## Ca2PdAu (Fm-3m), (110) surface plane, 7.5 Å thick film
r2SCAN results
remark: doubtful
density of states within about 0.2 eV of the Fermi level: 0.425 states/eV per atom

## LaY3O6 (R3), Hf substituting for La, 1 in 4
PBEsol results
substitution energy: 1.86 eV